Simulation summary

DFT (r2SCAN) gives Sn3TiLa in P6_3/mmc, hexagonal an occupation n_5d per La atom of 2.1, a centroid of the occupied La 5d PDOS (EF = 0) of -2.76 eV, an occupation n_4f per La atom of 0.2, a centroid of the occupied La 4f PDOS (EF = 0) of -1.33 eV, an occupation n_3d per Ti atom of 3.0 and a centroid of the occupied Ti 3d PDOS (EF = 0) of -1.62 eV.